First-principles data

With PBEsol+DMFT, we obtain for AlTlRh4Sc2 (space group P4/mmm, No. 123) a largest lasting moment of a d shell in the paramagnet of 0.028 μB, a largest instantaneous moment of a d shell of 1.164 μB and a mass enhancement of the quasiparticles of 1.061.
Calculations on Co2Nb (space group P6_3/mmc, No. 194) with PBEsol+DMFT yield a largest lasting moment of a d shell in the paramagnet of 0.317 μB, a largest instantaneous moment of a d shell of 1.754 μB and a mass enhancement of the quasiparticles of 1.417.
With PBEsol+DMFT, we obtain for NbBaO3 (space group P6_3/mmc, No. 194) a largest lasting moment of a d shell in the paramagnet of 0.219 μB, a largest instantaneous moment of a d shell of 1.458 μB and a mass enhancement of the quasiparticles of 1.194.
With PBEsol+DMFT, we obtain for Au2V (space group P6/mmm, No. 191) (remark: not the ground state) a largest lasting moment of a d shell in the paramagnet of 1.707 μB, a largest instantaneous moment of a d shell of 2.574 μB and a mass enhancement of the quasiparticles of 2.819.